First-principles data

[DFT (r2SCAN)] LiNbN2(0001) surface [R-3m]: E_vac − E_VBM = 3.43 eV